Q: What does ωB97M-V/SMD//B3LYP-D4 give for the aqueous cleavage of the Si-Si bond of SiH2-SiH2 in the ring SiH2(SiH2)5 (a cluster model of amorphous silicon) by F⁻ (3 further explicit waters, etchant at 1 mol/L, associative path) (remark: this method missed its lab check; the change with temperature is unreliable)?
A: The Gibbs energy barrier at 80 °C (largest rise from the reactants or any minimum reached first) is 103.6 kJ/mol and the log10 of the Eyring rate per bond in s⁻¹ (80 °C, 1 mol/L of etchant) is -2.5.

Task: estimate the ωB97M-V/C-PCM//B3LYP-D4 result for SiH₂(OH)–GeH₃ + H₃O⁺(aq) (Si–Ge acid hydrolysis, SiGe cluster model) (adduct-free direct pathway, 1 M etchant, 3 added explicit waters) (remark: this method missed its lab check; probably too high, as the hydronium must stay beside the bond).
Answer: Gibbs energy of the reactant complex relative to the separated reactants (25 °C) 37.7 kJ/mol, Gibbs energy of the first transition state relative to the separated reactants (Si-O forms, Si-Ge breaks and H transfer, 25 °C) 148.0 kJ/mol, Gibbs energy of the intermediate relative to the separated reactants (with the bond broken and a new group on the center, 25 °C) 131.6 kJ/mol and Gibbs energy of the product complex relative to the separated reactants (25 °C) -39.7 kJ/mol

Task: estimate the binary-encounter-Bethe (BEB) theory on G0W0 levels//ωB97X-D3(BJ) result for gaseous CrH2 (name: chromium dihydride) (remark: not checked against measurements).
Answer: electron-impact ionization rate coefficient (Maxwellian electrons, kT = 2 eV) 2.9e-16 m³/s, electron-impact ionization rate coefficient (Maxwellian electrons, kT = 3 eV) 2e-15 m³/s, electron-impact ionization rate coefficient (Maxwellian electrons, kT = 5 eV) 1.1e-14 m³/s and electron-impact ionization rate coefficient (Maxwellian electrons, kT = 10 eV) 4.7e-14 m³/s

Q: What does r²SCAN give for ZrO₂ (Pca2₁) (on a (011) polar-phase template at -3% epitaxial strain, each phase in its own minimum-energy orientation) (remark: not checked against measurements)?
A: The shortest edge of the pseudocubic cell is 5.085 Å, the middle edge of the pseudocubic cell is 5.086 Å and the longest edge of the pseudocubic cell is 5.127 Å.

Task: estimate the r²SCAN result for planar-constrained hexagonal h-AlN with 8.33% of the cations replaced by Zn and 8.33% by Zr (epitaxial constraint: wurtzite-phase (0001), biaxial strain -3%, single quasirandom configuration, Al₄₀Zn₄Zr₄N₄₈) (remark: not checked against measurements).
Answer: energy relative to the wurtzite film 580.5 meV per formula unit

Q: What does PBEsol + harmonic transition-state theory on rescaled r2SCAN geometries and vibrations give for diffusion of interstitial He in titanium [P6₃/mmc] (along the [001] axis of maximum diffusivity) (remark: not checked against measurements)?
A: The log10 of the diffusivity in m²/s (100 °C) is -9.7, the log10 of the diffusivity in m²/s (400 °C) is -7.7, the log10 of the diffusivity in m²/s (800 °C) is -6.8, the activation energy of diffusion (Arrhenius slope at 400 °C) is 0.33 eV and the log10 of the diffusion prefactor D0 in m²/s (400 °C) is -5.2.

Q: What does DD-r2SCAN give for H in an interstitial position neighboring a Si-site vacancy in low quartz (silicon dioxide) (total magnetic moment 2 μB for q = +1 and 1 μB for q = 0)?
A: The mass-weighted displacement ΔQ between the charge states (+1/0) is 8.32 amu^½ Å and the largest displacement of an atom between the charge states (+1/0) is 1.17 Å.

Task: estimate the r²SCAN result for Sc_Si at the Si core of the basal-plane 30° Shockley partial dislocation in silicon carbide [P6₃mc] (4H polytype, Burgers vector 1/3⟨1-100⟩, line along ⟨11-20⟩, glide plane (0001), core structure: glide set, with its core atoms paired along the line, one defect per 12.3 Å of line) (remark: this method missed its lab check in Si).
Answer: binding energy to the dislocation (positive if they attract, charge -1) 1.03 eV and binding energy to the dislocation (positive if they attract, charge 0) 1.47 eV

Q: What does G0W0@ωB97X-D3(BJ)//ωB97X-D3(BJ) give for gaseous In(NEtMe)2 (name: bis(ethylmethylamido)indium) (remark: not checked against measurements)?
A: The binding energy of occupied level 13 (counted from the highest, with levels of like energy grouped) is 15.2 eV, the binding energy of occupied level 14 (counted from the highest, with levels of like energy grouped) is 15.4 eV, the binding energy of occupied level 15 (counted from the highest, with levels of like energy grouped) is 15.7 eV, the binding energy of occupied level 16 (counted from the highest, with levels of like energy grouped) is 18.9 eV, the binding energy of occupied level 17 (counted from the highest, with levels of like energy grouped) is 19.1 eV and the binding energy of occupied level 18 (counted from the highest, with levels of like energy grouped) is 21.0 eV.

Q: What does r2SCAN on r2SCAN+rVV10 geometries give for a free-standing (101) film of 5 cation layers cut from tetragonal (P42/nmc) Hf0.5Zr0.5O2 (indexed on a 3.6 × 3.6 × 5.2 Å cell, Hf and Zr in alternate planes, with 3 NH3 taken up on each face per 45 Å² cell) (remark: not checked against measurements; it may have no barrier to the lower form; sensitive to the arrangement of H; only metastable)?
A: The magnitude of the difference between its faces' vacuum levels is 0.08 eV.

Task: estimate the r2SCAN on HSE06 geometries result for an O-site vacancy neighboring a F-for-O substitution in zircon (ZrSiO₄) (charge 0, spin 1/2, about Cs symmetry, nucleus: O with 1 Si at 1.63 Å and 2 Zr at 2.14 to 2.26 Å, 3.05 Å from the atom with the most spin, mean of 2 alike) (remark: this charge is never the stable one; in a test radical the isotropic part was over 25% off the all-electron value).
Answer: isotropic ¹⁷O hyperfine coupling a -25.8 MHz and axial ¹⁷O hyperfine coupling b (A∥ = a + 2b) -5.45 MHz

Q: What does G0W0@ωB97X-D3(BJ)//ωB97X-D3(BJ) give for gaseous SiH3F (name: fluorosilane)?
A: The binding energy of occupied level 1 (counted from the highest, with levels of like energy grouped) is 13.0 eV, the binding energy of occupied level 2 (counted from the highest, with levels of like energy grouped) is 16.3 eV, the binding energy of occupied level 3 (counted from the highest, with levels of like energy grouped) is 16.3 eV and the binding energy of occupied level 4 (counted from the highest, with levels of like energy grouped) is 19.5 eV.

Q: What does r2SCAN+rVV10 + harmonic transition-state theory on rescaled r2SCAN geometries and vibrations give for diffusion of interstitial He in palladium [Fm3̄m] (at 1 bar He, assuming a dilute solution and no compound formation) (remark: not checked against measurements; run without spin, though r2SCAN would give the crystal moments; rough, as the barrier is comparable to kT)?
A: The log10 of the permeability in atoms/(m s) (100 °C) is -36.0, the log10 of the permeability in atoms/(m s) (400 °C) is -12.7 and the log10 of the permeability in atoms/(m s) (800 °C) is -1.9.

Task: estimate the r2SCAN+rVV10 result for a freestanding HfO₂ membrane with (100) faces and 6 cation layers, derived from the polar oIII polymorph (Pca2_1) (polar axis c, 1×2 cell, bare, 2 Sc for Hf and 1 O vacancy per 51 Å² cell, dopants in the middle layers) (remark: not checked against measurements; the doped film is only metastable; includes a rearrangement of a face).
Answer: solution energy (taking up bixbyite Sc2O3 and giving off monoclinic HfO2) 0.655 eV per Sc and magnitude of the change on doping in the vacuum-level step 0.27 eV

Q: What does PBEsol give for the band of the bend of OH bonded to two Hf (mixed with the Hf-O stretch of OH bonded to two Hf; symmetric Hf-O stretch of OH bonded to two Hf; the 6th highest in wavenumber of 7 such; one mode per cell) at the reacting site after the step O-HfCl3* + H2O → O-HfCl2(OH)* + HCl (earlier: HfCl4 binds at O-H and loses Cl as HCl) on amorphous HfO₂ slab bearing 6.7 OH per square nanometer of surface (1.2 nm² surface cell) (remark: such values missed their lab check in r2SCAN+rVV10; one small patch, and a learned potential made the glass; the product may have lower forms)?
A: The harmonic wavenumber is 606 cm-1.

Q: What does HSE06 give for Sc₃OsC₄ [Immm] (remark: not checked against measurements; the lattice has imaginary phonons at 295 K in one or more functionals)?
A: The product ρλ of resistivity and mean free path (constant mean free path, along a) is 28.9 ×10⁻¹⁶ Ω m², the product ρλ of resistivity and mean free path (constant mean free path, along b) is 8.97 ×10⁻¹⁶ Ω m², the product ρλ of resistivity and mean free path (constant mean free path, along c) is 108 ×10⁻¹⁶ Ω m² and the product ρλ of resistivity and mean free path (constant mean free path, averaged over directions) is 19.3 ×10⁻¹⁶ Ω m².

Q: What does rev-vdW-DF2 give for an ordered monolayer of the sulfonic acid C10H5F17O3S (R-SO3H → RSO3* + ½ H2, R = 1H,1H,2H,2H-perfluorodecyl) on bare Au(111) (3.43 molecules per nm², 1 per cell) (remark: this kind of calculation missed its lab check; such tilts were far too large; without the herringbone reconstruction)?
A: The tilt of the tails from the surface normal is 35 degrees.

Task: estimate the r2SCAN+rVV10 result for one H2O molecule in MgSiO₃ (amorphous) (most favorable site in one cell, center to nearest glass atom 2.4 Å before insertion, shortest contact after insertion 1.79 Å for H–O, no thermal motion) (remark: a learned potential made the glass; for the intact gas, which may also react with the glass).
Answer: harmonic wavenumber of the guest with the glass held still (highest mode) 3630 cm-1, harmonic wavenumber of the guest with the glass held still (2nd highest mode) 3330 cm-1, harmonic wavenumber of the guest with the glass held still (3rd highest mode) 1640 cm-1, harmonic wavenumber of the guest with the glass held still (4th highest mode) 890 cm-1, harmonic wavenumber of the guest with the glass held still (5th highest mode) 730 cm-1 and harmonic wavenumber of the guest with the glass held still (6th highest mode) 570 cm-1

Task: estimate the rev-vdW-DF2 result for HCO on C₆H₆-precovered Mo(110) (1.7 C₆H₆/nm²) (supercell area of 1.75 nm²).
Answer: shortest bond from adsorbate C to surface Mo 2.11 Å, shortest bond from adsorbate O to surface Mo 2.09 Å, C-H bond length within the adsorbate 1.11 Å and C-O bond length within the adsorbate 1.43 Å

Task: estimate the LAK on r2SCAN+rVV10 geometries result for 2H-stacked WSe₂ (P63/mmc) in which bromine substitutes for 1.56% of the selenium atoms (impurity density 5.0×10²⁰ cm⁻³) (layered bulk, neutral dopants in a periodic supercell, undoped r2SCAN+rVV10 lattice parameters, without SOC) (remark: the same calculation in HSE06 missed its lab check).
Answer: optical effective mass (undoped host with as many electrons in rigid bands) 0.557 m_e and unscreened plasma energy (undoped host with as many electrons in rigid bands) 1.12 eV

Task: estimate the RPBE//rev-vdW-DF2 result for the dissociation of adsorbed CHCHCO into adsorbed CHCHC and O on Ir(100) (remark: not checked against measurements).
Answer: reaction energy (each species adsorbed separately) 0.29 eV

Task: estimate the RPBE//rev-vdW-DF2 result for Si₃H₈ adsorbed on Ni/Si-terminated NiSi(111) precovered with 0.6 iPr-dad per nm² (1.54 nm² cell, iPr-dad: 1,4-diisopropyl-1,4-diazabutadiene) (remark: the same calculation in rev-vdW-DF2 missed its lab check on clean surfaces; an adsorbed state may be short-lived).
Answer: adsorption energy (negative if bound) 0.33 eV

Q: What does RPBE on r2SCAN+rVV10 geometries give for Ga/h-BN free-standing monolayer with a pentagon-heptagon grain boundary, tilt angle 21.8°, homoelemental N-N bonds (one Ga atom) (remark: not checked against measurements)?
A: The barrier to pass through the sheet from where it lands (from above) is 2.50 eV and the barrier to pass through the sheet from where it lands (from below) is 2.50 eV.

Task: estimate the RPBE//rev-vdW-DF2 result for the reaction HI* → H* + I* on Si-terminated tetragonal WSi2(112) precovered with 6.4 I per nm² (1.24 nm² cell) (remark: not checked against measurements; the surface itself rearranges).
Answer: reaction energy (each species adsorbed separately) -0.22 eV

Task: estimate the HSE06-D3(BJ)//r2SCAN+rVV10 result for the ligand transfer F* + SiHCl(CH3)2 → Cl* + SiHF(CH3)2, which hands Cl to a top Al atom (originally bonded to 2 O and 2 F) on fluorinated (0001)-oriented alpha-phase Al₂O₃, fluorine areal density 10.2×10¹⁴ cm⁻² (1.37 nm² supercell) (remark: not checked against measurements; the starting site has a lower form).
Answer: energy of the most strongly bound state found (relative to the separated reactants) -1.29 eV and reaction energy (from the most strongly bound state found to the separated products) 1.07 eV

Q: What does ωB97X-D3(BJ) give for the reactant complex of the gas-phase abstraction Cu(hfac)(vtms) + OH → Cu(Si(CH2)(CH3)2(CHCH2))(hfac) + H2O (doublet; hfac: hexafluoroacetylacetonate, vtms: vinyltrimethylsilane, SiC5H12)?
A: The entropy at 298 K and 1 bar relative to the separated reactants is -142.2 J/(mol K), the Cu-O distance (additional bond between the two reactants) is 1.81 Å, the Cu-O Mayer bond order (additional bond between the two reactants) is 0.98, the total Hirshfeld charge on the first reactant's atoms is 0.34 e and the net spin population on the first reactant's atoms is 0.84.

Q: What does r2SCAN+rVV10 give for the reaction Y* + Hdmae(g) → Y(dmae)* + H* (on O) (dmae = 2-dimethylaminoethoxide) at a top Y atom (originally bonded to 5 O) on clean Y₂O₃(111) surface of the bixbyite phase (1.94 nm² supercell) (remark: not checked against measurements; a state may be metastable)?
A: The reaction energy of the ligand's uptake is -3.03 eV.

Task: estimate the DD-PBE0 on HSE06 geometries result for a Mn-for-Ga substitution in zinc-blende gallium(III) arsenide (charge -1, spin 5/2, about Td symmetry, nucleus: Ga with 4 As at 2.45 to 2.46 Å, 6.93 Å from the atom with the most spin, mean of 12 alike).
Answer: net spin on the atom (in its Voronoi cell) 0.000 electrons

Q: What does LAK on r2SCAN geometries give for a Zn atom (bonded to 4 O; 2.74 Å from the defect) at an O vacancy holding two H (charge 0; as two H on metals; the missing O was bonded to 2 In and 2 Zn; nearest metals Zn at 1.8 Å, In at 2.2 Å, In at 2.4 Å, Zn at 2.6 Å and Ga at 3.3 Å) in amorphous multicomponent oxide with In, Ga and Zn cations in a mole ratio of 1:1:2 (remark: such values missed their lab check; a learned potential made the glass; the sign means little, as η is near 1)?
A: The quadrupole coupling C_Q of ⁶⁷Zn is 23.5 MHz.

Task: estimate the binary-encounter-Bethe (BEB) theory on G0W0 levels//ωB97X-D3(BJ) result for gaseous SiO(OH)2 (name: dihydroxooxosilicon) (remark: not checked against measurements).
Answer: electron-impact ionization rate coefficient (Maxwellian electrons, kT = 2 eV) 9.6e-17 m³/s, electron-impact ionization rate coefficient (Maxwellian electrons, kT = 3 eV) 9.9e-16 m³/s, electron-impact ionization rate coefficient (Maxwellian electrons, kT = 5 eV) 7.7e-15 m³/s and electron-impact ionization rate coefficient (Maxwellian electrons, kT = 10 eV) 4.6e-14 m³/s

Q: What does PW6B95-D3(BJ)//ωB97X-D3(BJ) give for the gas-phase oxygen transfer Rh(hfac)(CO)2 + N2O → RhO(hfac)(CO)2 + N2 (hfac: hexafluoroacetylacetonate) (remark: the same calculation in ωB97M-V missed its lab check on activation energies; a far lower saddle may exist)?
A: The activation enthalpy at 298 K (from separated reactants, triplet path) is 231.7 kJ/mol.

Task: estimate the r²SCAN result for a knocked-on nitrogen atom in silicon nitride (β-Si₃N₄ structure, on a threefold axis, 3-fold coordinated by Si, 182-atom supercell at 0 K, PKA direction about 3° off a bond axis, pointing toward that neighbour, 3° from the nearest bond direction, 87° from the c axis, impact parameter 0.1 Å with the Si atom 1.7 Å ahead, single trajectory at a PKA energy of 51.4 eV) (remark: not checked against measurements).
Answer: potential energy over the perfect crystal's (at the trajectory's highest frame) 41.10 eV